First-principles data

IrTa in #51, J ⟂ [010] within the (100) surface plane, single crystal, Fuchs-Sondheimer-type diffuse surfaces with p = 0
functional: PBEsol + a Boltzmann size-effect model
remark: not checked against measurements; its bulk resistivity comes from a calculation that missed its lab check; the lattice has imaginary phonons at 295 K in one or more functionals
295 K resistivity of a 5 nm-thick film: 32.1 micro-ohm cm
295 K resistivity of a 10 nm-thick film: 28.9 micro-ohm cm
295 K resistivity of a 20 nm-thick film: 27.4 micro-ohm cm

Pd2In in Pnma, (100) top surface, current along [010], single crystal with fully diffuse surfaces
functional: r2SCAN + a Boltzmann size-effect model
remark: not checked against measurements; its bulk resistivity comes from a calculation that missed its lab check
295 K resistivity of a 5 nm-thick film: 18.6 micro-ohm cm
295 K resistivity of a 10 nm-thick film: 14.2 micro-ohm cm
295 K resistivity of a 20 nm-thick film: 11.9 micro-ohm cm